{"formula": "monoclinic HfNbS₄", "sg": "No. 10", "xc": "PBE+D3(BJ)", "formation energy per atom [eV per atom]": -1.38}